First-principles data

cubic Sc4NO3 in Pm-3m / HSE06 (remark: without LO-TO splitting) / top zone-centre optical mode 506 cm^-1
HfTiNi6 in Cmmm / r2SCAN (remark: without LO-TO splitting) / top zone-centre optical mode 256 cm^-1
L10 FePt in P4/mmm / EAM (force field) (remark: without LO-TO splitting) / top zone-centre optical mode 232 cm^-1
monoclinic Au4SnSiBi4 in Pm, +1.5% (001) biaxial strain, out-of-plane dimension fixed / PET-MAD-S 1.6 (machine-learned potential) (remark: without LO-TO splitting) / top zone-centre optical mode 316 cm^-1
monoclinic Al2SSe2 in Cc, +2% (010) biaxial strain, out-of-plane dimension fixed / r2SCAN (remark: without LO-TO splitting) / top zone-centre optical mode 486 cm^-1
tetragonal Mg2PbSiAs4 in I-4 / r2SCAN (remark: without LO-TO splitting) / top zone-centre optical mode 377 cm^-1
CrB-type YGe, (001) plane strained biaxially by +0.8% / r2SCAN (remark: without LO-TO splitting) / top zone-centre optical mode 205 cm^-1
monoclinic Ba2SrCu3O6 (barium strontium copper oxide) in C2/m, (100) plane strained biaxially by +1.6% / r2SCAN (remark: without LO-TO splitting) / top zone-centre optical mode 427 cm^-1
monoclinic BiSAt in P2_1/m, [100] axis strained uniaxially by +3% / r²SCAN+D3(BJ) (remark: without LO-TO splitting) / top zone-centre optical mode 251 cm^-1
hexagonal Li2Ca2SbBi in P-6m2 / SevenNet-l3i5 (machine-learned potential) (remark: without LO-TO splitting) / top zone-centre optical mode 333 cm^-1
rhombohedral KGdTe2 (potassium gadolinium telluride) in R-3m, [0001] axis strained uniaxially by +0.8% / PBEsol (remark: without LO-TO splitting) / top zone-centre optical mode 146 cm^-1
orthorhombic GaAl3N2P2 in Cmm2 / PBEsol (remark: without LO-TO splitting) / top zone-centre optical mode 554 cm^-1
orthorhombic Mg-Sc-Zn-Ga compound MgScZnGa in Pmmm / PET-OMat-S (machine-learned potential) (remark: without LO-TO splitting) / top zone-centre optical mode 268 cm^-1
Y2SiTe in P4/mmm / PBEsol (remark: without LO-TO splitting) / top zone-centre optical mode 240 cm^-1
Ag2MgGeSeTe3 in Cm / PET-MAD-S 1.6 (machine-learned potential) (remark: without LO-TO splitting) / top zone-centre optical mode 264 cm^-1
rhombohedral LaAgSSe in R-3m / PBEsol (remark: without LO-TO splitting) / top zone-centre optical mode 272 cm^-1
monoclinic In2AlP2N in Cm / PBEsol (remark: without LO-TO splitting) / top zone-centre optical mode 664 cm^-1
orthorhombic Ti2S3Te in Pmn2_1 / rVV10 (remark: without LO-TO splitting) / top zone-centre optical mode 359 cm^-1
chalcopyrite ZnSnP2, [110] axis strained uniaxially by -3% / PBEsol (remark: without LO-TO splitting) / top zone-centre optical mode 357 cm^-1
tetragonal BeCdSi2As4 in I-4 / PBEsol (remark: without LO-TO splitting) / top zone-centre optical mode 478 cm^-1
BaAlGaSe4 in Ama2, -3% uniaxial strain along [001] / PBEsol (remark: without LO-TO splitting) / top zone-centre optical mode 393 cm^-1
rhombohedral CaLaAsSe in R3m / r²SCAN+D3(BJ) (remark: without LO-TO splitting) / top zone-centre optical mode 218 cm^-1
orthorhombic CdZnTe2 (cadmium zinc telluride) in Pmc2_1, strained +3% in shear between [100] and [001] / PBEsol (remark: without LO-TO splitting) / top zone-centre optical mode 179 cm^-1
triclinic Sc2Si4O11 in P-1 / MACE-MPA-0+D3(BJ) (machine-learned potential) (remark: without LO-TO splitting) / top zone-centre optical mode 1024 cm^-1
tetragonal Ag-Cu compound AgCu8 in I4/mmm, (001) plane strained biaxially by +1.6% / PBEsol (remark: without LO-TO splitting) / top zone-centre optical mode 255 cm^-1
tetragonal Zn4S2SeTe in I-42m / PET-MAD-S 1.6 (machine-learned potential) (remark: without LO-TO splitting) / top zone-centre optical mode 289 cm^-1
orthorhombic SnGe3Si6 in Imm2, (100) plane strained biaxially by +1.5% / PET-MAD-S 1.6 (machine-learned potential) (remark: without LO-TO splitting) / top zone-centre optical mode 469 cm^-1
tetragonal Pd-Au-In compound PdAuIn4 in P4/mmm / HSE06 (remark: without LO-TO splitting) / top zone-centre optical mode 160 cm^-1
bcc SF6, pressurized to 8 GPa / r²SCAN+D3(BJ) (remark: without LO-TO splitting) / top zone-centre optical mode 907 cm^-1
monoclinic Zn4SSeTe2 in Cm, [010] axis strained uniaxially by +3% / Stillinger-Weber (force field) (remark: without LO-TO splitting) / top zone-centre optical mode 403 cm^-1
cubic NbCoSi (niobium cobalt silicide) in F-43m / r2SCAN (remark: without LO-TO splitting) / top zone-centre optical mode 335 cm^-1
tetragonal Ag2CuPbTe4 (silver copper lead telluride) in I-42m / r2SCAN (remark: without LO-TO splitting) / top zone-centre optical mode 176 cm^-1